formula, case, functional, remark, solution energy (taking up wurtzite BeO and giving off monoclinic ZrO2) [eV per Be], magnitude of the change on doping in the vacuum-level step [eV]
free-standing (101) slab of tetragonal (P42/nmc) ZrO2 with 6 cation layers, "Miller indices referred to a 3.6 × 3.6 × 5.2 Å cell, clean surfaces, 1 Be substituting for Zr and 1 O vacancy per 45 Å² cell, dopants in the central layers", LDA on r²SCAN+rVV10 geometries, not checked against measurements; the doped film is only metastable, 2.790, 0.27